DFT results

The Bi<sub>Te</sub> defect in a sheet of Ga<sub>2</sub>S<sub>2</sub>Te (substitution level 1/12) was studied in SOGGA, where its work function equals 5.16 eV.

Within PBEsol, the (001) surface of orthorhombic Ti<sub>5</sub>Ru<sub>6</sub>As (Immm, #71) (12.9 Å thin film) is found to have a work function of 4.66 eV.

The (11-20) surface of rhombohedral Cu<sub>7</sub>Al (R-3m, #166) (5.2 Å thin film) was studied in HSE06, where its work function equals 4.15 eV.

The (101) surface of tetragonal Mg<sub>3</sub>IrAu<sub>2</sub> (P4/mmm, #123) (15.0 Å thin film) was studied in r2SCAN+SOC, where its work function equals 4.03 eV.

The (001) surface of orthorhombic NbRhNi<sub>2</sub> (Pmmn, #59) (13.8 Å thin film) was studied in r2SCAN-L, where its work function equals 4.54 eV.

Within HSE06, the (110) surface of tetragonal Sr<sub>4</sub>ZnIn<sub>3</sub> (P4/mmm, #123) (8.3 Å thin film) is found to have a work function of 3.08 eV.

The (001) surface of tetragonal Hf<sub>2</sub>Sb (I4/mmm, #139) (14.2 Å thin film) was studied in HLE17, where its work function equals 4.20 eV.

An ultrathin sheet of monoclinic ZrMoS<sub>2</sub>Te<sub>2</sub> (Cm, #8) (layer count 1) was studied in r2SCAN+rVV10 (remark: doubtful), where its work function equals 5.82 eV.

The (110) surface of tetragonal TaAu<sub>4</sub> (I4/mmm, #139) (4.1 Å thin film) was studied in r²SCAN, where its work function equals 4.93 eV.

Within LDA, a (001) slab of NiCuTe (film thickness ~12 Å, plane indexed on the ordered lattice, Fe replacing the outermost Cu atoms) is found to have a work function of 4.08 eV.

The (010) surface of monoclinic Hf<sub>2</sub>Se<sub>3</sub> (P2<sub>1</sub>/m, #11) (3.7 Å thin film) was studied in PBEsol, where its work function equals 4.37 eV.

Within HSE03, a (111) slab of EuPd<sub>3</sub> (~7 Å thick, outermost Eu replaced by La) is found to have a work function of 3.50 eV.